First-principles data

r2SCAN on r2SCAN+rVV10 geometries run on chlorine-passivated Si(100)-2×1 surface with a single Cl on every dimer atom, F atom (bonded to Si of the surface; 1.4 Å below the adsorbate-free surface's top heavy atom) of reacted SF4 (split into F2S (with no bond to the surface) and 2 × F (on Si)), areal coverage of 0.85 per square nanometer (remark: other products may be lower) finished: Bader charge on F in the ground state = -0.88 e, Bader charge of F with the core hole (hole charge included) = -0.10 e, Bader electrons gained by the adsorbate upon core-hole creation (overestimates the charge transfer) = 0.18
HSE06 ΔSCF on r2SCAN geometries run on amorphous phase of In-Ga-Zn-O with 2:1:2 cation stoichiometry, O atom (neighbours In at 2.03 Å (which has 4 O), Zn at 2.05 Å (3 O), In at 2.13 Å (5 O), In at 2.29 Å (6 O); 2.96 Å from the defect) at an O vacancy with one H 2.2 Å away (charge -1; as H on metal; the missing O was bonded to 1 In and 3 Zn; the metals nearest to the vacant site are Zn at 1.5 Å, In at 1.9 Å, Zn at 2.4 Å, Zn at 2.5 Å and Zn at 3.7 Å) (remark: not checked against measurements; a learned potential made the glass; metals trap two of the electrons, and in HSE06 such forms are almost never as stable as charge +1; without the cell's charged background, about 0.2 eV higher per unit of positive charge) finished: ΔEB(O 1s) with respect to the pristine-film O average = 0.25 eV
r2SCAN-D4//ωB97X-D3(BJ) run on abstraction reaction Sn(CH₃)₄ + Cl → Sn(CH₂)(CH₃)₃ + HCl in the gas phase finished: ΔH_rxn at 298 K = -18.1 kJ/mol
DFT-HSE06 run on alpha-quartz O₂Si, tin incorporated on the silicon sublattice neighboring sulfur incorporated on the oxygen sublattice, lowest-energy structure taken separately for each charge (remark: not checked against measurements) finished: (+/0) donor level above the valence band = 1.24 eV, pressure coefficient of the energy separation from the VBM up to the (+1/0) level = 109 meV/GPa, pressure coefficient of EC − ε(+1/0) = -4 meV/GPa
DFT-r2SCAN run on rutile GeO2 (space group P42/mnm), interstitial N finished: net atomic charge of N from Bader analysis, defect charge state +3 = 0.38 e
rev-vdW-DF2//r2SCAN+rVV10 run on ZrCl4 adsorbed on fluorinated anatase TiO2(001), with 4.7 terminal F per nm², coverage 0.78 per nm², intact (remark: not checked against measurements; the real surface's reconstruction is left out) finished: electronic adsorption energy ΔE_ads, exothermic negative = -1.48 eV
DFT-r2SCAN run on amorphous indium gallium oxide with an atomic In:Ga ratio of 1:1, O atom (neighbours Ga at 1.84 Å (which has 4 O), Ga at 1.84 Å (4 O), In at 2.16 Å (6 O); 3.86 Å from the defect) at an O vacancy (charge 0; the missing O was bonded to 1 In and 2 Ga; nearest metals Ga at 1.4 Å, In at 1.9 Å, Ga at 2.2 Å, In at 3.6 Å and Ga at 3.7 Å) (remark: such values missed their lab check; a learned potential made the glass; the sign means little, as η is near 1) finished: oxygen-17 quadrupolar coupling C_Q = 4.49 MHz, asymmetry ηQ of the quadrupole coupling tensor = 0.89
DFT-HSE06 run on corundum (Al₂O₃), aluminum-site vacancy neighboring hafnium incorporated on the aluminum sublattice, charge +1, spin 3/2, about C1 symmetry, nucleus: Al with 6 O at 1.83 to 1.96 Å, 3.71 Å from the atom with the most spin (remark: the ground state is unsure) finished: ²⁷Al quadrupolar coupling constant = -2.96 MHz, asymmetry of the EFG tensor = 0.58, site spin magnetisation (Voronoi-cell integration) = -0.009 electrons, integrated s spin density inside the atomic PAW sphere = -0.004 electrons, atomic p spin population ρp (PAW sphere) = -0.007 electrons, atomic d spin population ρd (PAW sphere) = -0.001 electrons
RPBE//rev-vdW-DF2 run on CH₃CH₂I* → CH₃CHI* + H* on Ir(111) at an hfac precoverage of 1.9 nm⁻², 1.61 nm² cell, hfac: hexafluoroacetylacetonate finished: reverse activation barrier from the separately adsorbed products = 0.46 eV
r2SCAN on HSE06 geometries run on m-O₂Zr, fluorine incorporated on the oxygen sublattice neighboring chlorine incorporated on the oxygen sublattice, charge -1, spin 1/2, on the O site with 3 Zr at a mean 2.09 Å and the O site with 3 Zr at a mean 2.09 Å, about C1 symmetry, nucleus: O with 4 Zr at 2.15 to 2.26 Å, 3.81 Å from the atom with the most spin (remark: this charge is never the stable one) finished: ¹⁷O NQCC = -0.49 MHz, site spin magnetisation (Voronoi-cell integration) = 0.035 electrons
DFT-HSE06 run on 3C-SiC (space group F-43m), P on Si's site next to a vacancy of C, 3C polytype, charge 0, spin 1/2, about Cs symmetry, nucleus: Si with 3 C at 1.87 to 1.89 Å, with the most spin (remark: the isotropic part lacks core polarization) finished: isotropic hyperfine interaction with the ²⁹Si nucleus = -353 MHz, A_dip(²⁹Si) (A∥ = A_iso + 2A_dip) = -43.0 MHz
r2SCAN+rVV10 run on tetragonal (P42/nmc) HfO2 with Al on 12.5% of the cation sites and Mo on 6.25% of the cation sites, stress-free, one quasi-random Hf26Al4Mo2O64 cell (remark: this method missed its lab check; the tetragonal cell is distorted, and is tetragonal only on average) finished: mean static relative permittivity at constant strain = 28.2, smallest eigenvalue of the static εr tensor at zero strain change = 18.1, intermediate principal clamped static permittivity ε^S = 30.2, largest eigenvalue of the static dielectric tensor at fixed strain = 36.4
DFT-r2SCAN run on wurtzite AlN, beryllium incorporated on the aluminum sublattice, total magnetization (μB): 1 for q = 0, 0 for q = -1 (remark: from an extrapolated curve; such barriers missed their lab check, and real ones can be far lower) finished: classical barrier to hole trapping by the defect in charge state -1, from configuration-coordinate curves = 0.04 eV, nonradiative hole capture barrier in the Marcus approximation, charge state -1 before capture = 0.06 eV
DD-PBE0 on r2SCAN geometries run on an extra W atom in amorphous Al3O3N, charge +2, Fermi level at mid-gap, mean over cells' lowest sites (remark: not checked against measurements; a learned potential made the glass; the glass settled further in some cells) finished: solution energy relative to an isolated W atom = -3.31 eV
RPBE run on Si-site Mn at the commensurate tetragonal MoSi₂(110)/TiN(111) heterointerface, N-terminated on the TiN side, solute coverage 1 atom per 0.71 nm², 4:9 coincidence cell, 0.1° rotation, TiN strained 0.9% and 0.6% (remark: the same calculation in r2SCAN missed its lab check; an idealized interface, with no sites tried inside the TiN; the host has moments that may be an artifact; the fracture surfaces are metastable) finished: Rice-Wang strengthening energy per solute atom (positive = strengthening, negative = embrittling), solute remaining on the TiN surface = -0.38 eV
HISS run on monoclinic HfO₂ (space group P2₁/c), oxygen-site vacancy neighboring aluminum incorporated on the hafnium sublattice, at the O site with 3 Hf neighbors (average distance 2.08 Å), spin moment 0 μB in the +1 charge state and 1 μB in the 0 charge state (remark: such barriers missed their lab check, and real ones can be far lower) finished: classical electron-capture energy barrier from the crossing of the configuration-coordinate curves, initial charge +1 = 0.05 eV, electron capture barrier from Marcus theory (initial charge state +1) = 0.04 eV
DFT-HSE06 run on β-Ga₂O₃ (space group C2/m), lithium at an interstitial site neighboring zinc incorporated on the gallium sublattice, charge +1, spin 1/2, on the Ga site with 4 O at a mean 1.84 Å, about C1 symmetry, nucleus: Ga with 4 O at 1.82 to 1.89 Å, 3.24 Å from the atom with the most spin (remark: the isotropic part lacks core polarization) finished: ⁶⁹Ga A-tensor eigenvalue of least magnitude = -34.3 MHz, ⁶⁹Ga A-tensor eigenvalue of intermediate magnitude = -35.3 MHz, ⁶⁹Ga A-tensor eigenvalue of largest magnitude = -36.3 MHz
PBEsol on HSE06 geometries run on ordered Hf₀.₅Zr₀.₅O₂ (space group Pc), fluorine incorporated on the oxygen sublattice neighboring fluorine incorporated on the oxygen sublattice, polar orthorhombic phase, Hf and Zr in alternate (001) planes, charge +1, spin 1/2, on the O site with 1 Hf and 2 Zr at a mean 2.11 Å and the O site with 2 Hf and 1 Zr at a mean 2.11 Å, about C1 symmetry, nucleus: Zr with 7 O at 2.03 to 2.30 Å, 3.47 Å from the atom with the most spin (remark: hardly checked against measurements for such a metal; this charge is never the stable one; much of the isotropic part may be the PAW potential's error; the isotropic part is numerically unsure by about 3 MHz; the orbital term is left out, and may be large; the isotropic part lacks core polarization) finished: isotropic ⁹¹Zr HFCC = -4.54 MHz
rev-vdW-DF2 run on reaction Ni(dmap)2* → Ni(dmap)* + dmap* on Al/Ni-terminated NiAl(110) precovered with 12.2 Al per nm², 1.64 nm² cell, dmap: 1-dimethylamino-2-propoxide (remark: this method missed its lab check on clean surfaces' barriers; the clean surface was searched harder than the layer; the saddle is mainly another motion than the bond's breaking; DFT didn't follow the whole path; the clean surface's value is doubtful; further bonds break past the saddle; it binds differently on the clean surface) finished: transition-state energy relative to that on the clean surface, both referenced to the gas phase = -0.89 eV
rev-vdW-DF2 run on elementary step ScI₃* → ScI₂* + I* on Al₃Sc(111) (Al/Sc termination, CH₃CH(CH₂)CH₃ precoverage 3.4 nm⁻²), A = 1.16 nm² (remark: the barrier may be too high, as the path starts above the reactants' lowest state; the saddle has no imaginary mode on a rigid slab; the layer rearranges into a higher form than its reference, and a lower one may exist) finished: dTS(Sc-I), breaking bond = 3.63 Å, q_ads(TS), net Bader charge = -0.31 e, zero-point energy contribution to the forward activation barrier = -0.01 eV
rev-vdW-DF2 run on Co in place of one Cu atom 2.1 Å below the Cu(111) surface (remark: a lower magnetic state may have been missed) finished: Co height above the topmost atoms of the clean surface = -2.05 Å, off-center displacement of Co = 0.01 Å, nearest Co–Cu separation = 2.50 Å, Bader net atomic charge Q(Co) = 0.00 e, maximum displacement of the host atoms = 0.02 Å
optB86b-vdW on r2SCAN geometries run on RhSi (space group Pnma), silver impurity atoms dissolved, Δμi ≤ 0 and vacancy E_f ≥ 0 as the only bounds on the rich limits, no limits from other compounds (remark: the same calculation in r2SCAN missed its lab check) finished: activation energy for Si-vacancy-mediated diffusion at equilibrium under Rh-rich conditions, referenced to the most stable site = 1.89 eV, equilibrium activation energy Q for diffusion via Si vacancies in the Si-rich limit, measured from its lowest-energy site = 6.17 eV
HSE06 ΔSCF on r2SCAN geometries run on amorphous phase of In-Ga-Zn-O with 2:1:3 cation stoichiometry, Zn atom (neighbours O at 1.93, 2.03, 2.09 and 2.09 Å; H at 1.74 Å; nearest metal Zn at 3.04 Å; 1.74 Å from the defect) at interstitial H (charge -1; as H on metal; nearest metals Zn at 1.7 Å, In at 1.8 Å, Zn at 2.7 Å, Zn at 2.8 Å and Zn at 3.0 Å) (remark: not checked against measurements; a learned potential made the glass; usually not the lowest form at this charge; includes a lasting rearrangement of the glass; without the cell's charged background, about 0.2 eV higher per unit of positive charge) finished: ΔEB(Zn 2p) with respect to the pristine-film Zn average = -0.57 eV
DFT-HSE06 run on near-interfacial V_O defect containing 2 added H atoms, a-SiO₂ on a-InGaZnO₄, 2.2 angstroms inside the InGaZnO₄ (amorphous) from interface 2 (remark: one site in one model; the defect moves or rebonds away from this site; an unsure charge correction; a lower structure may be missing; the passivant doesn't stay bonded at the defect; includes a wider rearrangement of the stack; not checked against measurements) finished: energy released on binding 2 free H atoms at constant charge +2 = 5.11 eV
harmonic transition-state theory on RPBE//rev-vdW-DF2 run on reaction Ru(Me-amd)2(CO)2* → Ru(Me-amd)(CO)2* + Me-amd* on Ru(10-15) precovered with 5.9 Al per nm², 1.69 nm² cell, Me-amd: N,N'-dimethylacetamidinate (remark: DFT didn't follow the whole path; may be too fast, as any rise to the separated fragments isn't counted) finished: base-10 logarithm of the forward reaction rate constant in s⁻¹ at 200 °C = 13.0, base-10 logarithm of the forward reaction rate constant in s⁻¹ at 300 °C = 13.1, base-10 logarithm of the forward reaction rate constant in s⁻¹ at 400 °C = 13.1, common logarithm of the reaction probability per molecule striking the surface from the gas at 300 °C = -3.2
PBE0-D3(BJ)/SMD//B3LYP-D4 run on oxidation of the Ge-Ge bond in the SiGe cluster model GeH(GeH₃)(SiH₃)-GeH₃ by aqueous H₂O₂, microsolvated by 3 additional waters, 1 mol/L etchant, concerted oxidation (remark: this method missed its lab check) finished: activation Gibbs energy ΔG‡ with respect to separated reactants, 2 Ge–O bonds forming as Ge–Ge and O–O bonds break, 25 °C = 165.2 kJ/mol
HSE06-D3(BJ)//r2SCAN+rVV10 run on LaCl₃ (10-10), reaction La* + 3 Cl* + 2 CH3OH(g) → La vacancy + LaCl(OCH3)2(g) + 2 HCl(g) at a top La atom (originally bonded to 8 Cl), cell area 1.96 nm² (remark: r2SCAN+rVV10 missed its lab check on which materials etch) finished: ΔE_rxn per atom removed (overall reaction) = 6.19 eV
DFT-r2SCAN run on zinc-blende GaAs (space group F-43m), S on As's site next to Si on As's site, charge 0 finished: average Bader charge of 4 As atoms 5.3 Å from the defect center = -0.67 e, net Bader charge of one arsenic atom located 6.0 Å from the centre of the defect = -0.67 e
DD-r2SCAN run on zincite (OZn), technetium incorporated on the zinc sublattice, total magnetization (μB): 2 for q = +3, 1 for q = +2 (remark: the spin is unsure; such values missed their lab check) finished: vertical emission energy for recombination of a conduction band electron with the defect in charge state +3 = 0.70 eV, E_abs for electron photoemission to the conduction band from q = +2 (vertical) = 2.48 eV, vertical luminescence energy for valence-band hole capture, initial defect charge +2 = 0.87 eV, vertical optical ionization energy, hole to the valence band, initial charge state +3 = 2.65 eV
HSE06 on r2SCAN geometries run on amorphous phase of In-Ga-Zn-O with 3:2:1 cation stoichiometry, O atom (bonded to 3 In; 3.93 Å from the defect) at an O vacancy with one H 2.0 Å away (charge -1; as H on metal; the missing O was bonded to 3 In and 1 Ga; the metals nearest to the vacant site are Ga at 1.8 Å, In at 1.8 Å, In at 2.2 Å, In at 2.4 Å and Ga at 3.8 Å) (remark: such values missed their lab check; a learned potential made the glass; it may ionize in a larger cell; metals trap two of the electrons, and in HSE06 such forms are almost never as stable as charge +1) finished: oxygen-17 quadrupolar coupling C_Q = 5.53 MHz
DFT-PBEsol run on a 2-atom Ir cluster on bare monoclinic WO3(001), lowest form found, unreacted with the surface (remark: the same calculation in r2SCAN+rVV10 missed its lab check; an atom lies within the surface) finished: binding energy per atom relative to isolated adatoms (positive = bound) = 0.32 eV, energy required to detach a single atom from the cluster onto the bare surface as an isolated adatom = 0.64 eV, formation energy per atom relative to the bulk metal = 3.31 eV, binding energy per atom relative to free atoms (positive = bound) = 5.07 eV
rev-vdW-DF2 run on dissociation of adsorbed Si₃H₈ into adsorbed SiH₃SiHSiH₃ and adsorbed H on Ni-terminated δ-Ni₂Si(100), axes ordered b < a < c, at a CH₂CHCH₂ precoverage of 2.9 nm⁻², A = 1.05 nm² (remark: this method missed its lab check on clean surfaces' barriers; the layer rearranges into a higher form than its reference, and a lower one may exist; an adsorbate has partly split; an adsorbed state may be short-lived) finished: reverse activation barrier from the separately adsorbed products = 0.36 eV